[v2-sregTM] orthorhombic MoP2 (molybdenum diphosphide) (#36), silver substituting for molybdenum, 8.33% Ag doping: DOS within ~0.4 eV of EF = 0.232 states/eV per atom
[HISS] Ta6RhPt5 (Immm): DOS within ~0.4 eV of EF = 0.386 states/eV per atom